- ZnMgO2 in P4/mmm: rigid-ion Morse (force field) ΔE relative to the C2/m configuration 1.704 meV/atom